Within evGW@r²SCAN, Ca2Al2Se5 [P-3m1] is found to have a computed energy gap of 2.8 eV.

MgHgZn3S5 [R3m] was studied in r²SCANh, where its computed direct band gap equals 1.997 eV.

Within r²SCAN+SOC, MnRh2Al3 [P4/mmm] (+3% biaxial strain in the (110) plane, other dimensions held) is found to have a total magnetic moment per atom of 0.5 μB/atom.

Y2Tl2SSe3 [P3m1, #156] was studied in r2SCAN meta-GGA, where its atomic volume equals 28 A^3/atom.

3R-silver aluminium oxide ((0001) biaxial strain, ε = -0.8%) was studied in rVV10, where its energy difference ΔE with respect to the unstrained lattice equals 1.847 meV per atom and its mean in-plane stress (negative in compression) equals -2.920 GPa.

Within HISS, LaZnSi [P4/nmm, #129] is found to have a bulk modulus B0 of 55 GPa.

Ti2Se [P6_3/mmc, #194] (at the lattice parameters of Zr2Se) was studied in r2SCAN meta-GGA, where its DOS near EF (about ±0.2 eV) equals 1.017 states/eV per atom.

Within DFT-LDA, Ga5P2As3 [C2, #5] (remark: doubtful: it includes the strain energy of another functional's geometry) is found to have a ΔEf of -0.3 eV per atom.

Within r2SCAN meta-GGA, NaHgSbS4 [I-4, #82] is found to have an atomic volume of 29 A^3/atom.

Within HSE06+D3(BJ), Mg3Te2S [Cm, #8] is found to have an atomic volume of 28 A^3/atom.

Within HSE06 hybrid DFT, Mg3Pt2ZnSi2 [P3m1, #156] is found to have a computed energy gap of 0.0 eV.

LaCo2Sn2B [P4/mmm, #123] was studied in AM05 (remark: doubtful: it includes the strain energy of another functional's geometry), where its ΔEf equals -0.3 eV per atom.

Within MACE-MPA-0 (machine-learned potential), Ca9Te2Se [C2/m, #12] is found to have a ΔEf of -0.8 eV per atom.

Within r2SCAN meta-GGA, BaIn2 [Imma, #74] is found to have a free-carrier plasma energy averaged over all directions of 2.116 eV and a directionally averaged resistivity–mean free path product of 66.61 10⁻¹⁶ Ω m².

TaTe2H [R3m, #160] was studied in SCAN+rVV10, where its electron effective mass equals 0.41 m_e.

Within HSE06 hybrid DFT, Ti2MoGe2 [C2/m] (remark: without LO-TO splitting) is found to have a highest phonon wavenumber at q = 0 (without LO–TO splitting) of 315 cm^-1.